{"formula": "solid Rh(C8H12)(C7H7O) (C8H12 has SMILES CC1=C(C)C(C)=C1C, C7H7O has SMILES CC([O-])=C1C=CC=C1)", "case": "molecular crystal, P-1 symmetry, primitive-cell Z = 2, hypothetical structure with the Co analogue as template", "xc": "rev-vdW-DF2", "mass per unit volume [g cm⁻³]": 1.572}
{"formula": "TaN", "sg": "No. 187", "case": "random distribution of Cl on the N sublattice, concentration 24% on the nitrogen sublattice, 11.8 per 100 sites overall", "xc": "PBEsol", "remark": "the lattice partly rebuilt itself on relaxing; a cell changed shape, which a film might not allow; not fully relaxed", "D_calc [g cm⁻³]": 13.9, "(V − V_perfect)/V_perfect at equal number of lattice sites (uncertainty ≥ 0.5 pp) [%]": 12.2}
{"formula": "Hf(BH₄)₄(cr)", "case": "molecular lattice, sp. gr. P-43m, primitive-cell Z = 1, hypothetical packing borrowed from the Zr congener", "xc": "rev-vdW-DF2", "remark": "the crystal has an imaginary mode", "mass per unit volume [g cm⁻³]": 2.054, "lattice constant [Å]": 5.772}
{"formula": "Al3V", "sg": "I4/mmm", "case": "randomly placed V atoms on Al sites, D022 structure, 6.2 per 100 lattice sites, or 8% of the Al sites, begun with parallel moments", "xc": "PBEsol", "D_calc [g cm⁻³]": 3.99, "(V − V_perfect)/V_perfect at equal number of lattice sites (uncertainty ≥ 0.5 pp) [%]": -0.6}
{"formula": "Yb-doped tetragonal (P42/nmc) HfO₂ with Yb on 18.8% of cation sites and compensating vacancies on 4.69% of O sites", "case": "relaxed lattice parameters and positions (zero stress), one Hf₂₆Yb₆O₆₁ SQS, no configurational averaging", "xc": "r2SCAN+rVV10", "remark": "the tetragonal cell is distorted, and is tetragonal only on average; nearer to cubic than to tetragonal", "density (ρ) [g cm⁻³]": 10.395, "effective IR-active phonon frequency [cm⁻¹]": 255}
{"formula": "W₅₀Si₂₀N₃₀ in the amorphous state", "case": "spin-unpolarized", "xc": "PBEsol on rescaled r2SCAN cells", "remark": "not checked against measurements; a learned potential made the glass", "mass per unit volume [g cm⁻³]": 13.18}
{"formula": "ZrN", "sg": "No. 225", "case": "random distribution of Al on the Zr sublattice, concentration 6% on the zirconium sublattice, 2.9 per 100 sites overall", "xc": "PBEsol", "D_calc [g cm⁻³]": 7.23, "(V − V_perfect)/V_perfect at equal number of lattice sites (uncertainty ≥ 0.5 pp) [%]": -1.3}
{"formula": "Dy-doped polar orthorhombic Hf₀.₅Zr₀.₅O₂ (Pca2₁) with Dy on 6.25% of cation sites and charge-compensating vacancies on 1.56% of O sites", "case": "relaxed lattice parameters and positions (zero stress), one Hf₁₅Zr₁₅Dy₂O₆₃ SQS, no configurational averaging", "xc": "r2SCAN+rVV10", "density (ρ) [g cm⁻³]": 8.238, "effective IR-active phonon frequency [cm⁻¹]": 303}
{"formula": "P21/c ZrO₂ with 6.25% of the cations replaced by Si", "case": "εxx = εyy = -3% referred to the polar phase's (001) plane, this phase's own lowest-energy orientation, one SQS realization, Zr₃₀Si₂O₆₄", "xc": "r2SCAN+rVV10", "density (ρ) [g cm⁻³]": 5.837, "effective IR-active phonon frequency [cm⁻¹]": 364}
{"formula": "ZrO₂ with the monoclinic P21/c crystal structure", "case": "εxx = εyy = -3% referred to the polar phase's (011) plane, this phase's own lowest-energy orientation", "xc": "r2SCAN+rVV10", "density (ρ) [g cm⁻³]": 5.779, "effective IR-active phonon frequency [cm⁻¹]": 339}
{"formula": "solid Ga2(tBu)4(CH5N2)2 (CH5N2 has SMILES CN[NH-])", "case": "molecular solid, P21/c, 4 f.u. per primitive cell", "xc": "rev-vdW-DF2", "mass per unit volume [g cm⁻³]": 1.318, "unit-cell length along the unique axis [angstrom]": 12.313}
{"formula": "NiSi", "sg": "No. 62", "case": "randomly distributed N interstitials, 6.2 defects per 100 lattice sites", "xc": "PBEsol", "remark": "a cell changed shape, which a film might not allow", "D_calc [g cm⁻³]": 5.97, "(V − V_perfect)/V_perfect at equal number of lattice sites (uncertainty ≥ 0.5 pp) [%]": 4.0}
{"formula": "Er-doped polar orthorhombic Hf₀.₅Zr₀.₅O₂ (Pca2₁) with Er on 6.25% of cation sites and charge-compensating vacancies on 1.56% of O sites", "case": "(001) epitaxial film, 0% biaxial strain, alloy modeled by one Hf₁₅Zr₁₅Er₂O₆₃ SQS", "xc": "r2SCAN+rVV10", "density (ρ) [g cm⁻³]": 8.264, "effective IR-active phonon frequency [cm⁻¹]": 304}
{"formula": "tetragonal (P42/nmc) HfO2 with Te on 6.25% of the cation sites", "case": "stress-free, one quasi-random Hf30Te2O64 cell", "xc": "r2SCAN+rVV10", "remark": "the tetragonal cell is distorted, and is tetragonal only on average", "density (ρ) [g cm⁻³]": 10.247, "effective IR-active phonon frequency [cm⁻¹]": 227}
{"formula": "P21/c Hf₀.₅Zr₀.₅O₂ with 6.25% of the cations replaced by Sn", "case": "εxx = εyy = 0% referred to the polar phase's (111) plane, this phase's own lowest-energy orientation, one SQS realization, Hf₁₅Zr₁₅Sn₂O₆₄", "xc": "r2SCAN+rVV10", "remark": "the monoclinic phase is strongly distorted", "density (ρ) [g cm⁻³]": 7.810, "effective IR-active phonon frequency [cm⁻¹]": 285}
{"formula": "polar orthorhombic (Pca21) ZrO2 with Si on 3.12% of the cation sites and uncompensated vacancies on 1.56% of the O sites", "case": "stress-free, one quasi-random Zr31SiO63 cell", "xc": "r2SCAN+rVV10", "density (ρ) [g cm⁻³]": 5.969, "effective IR-active phonon frequency [cm⁻¹]": 303}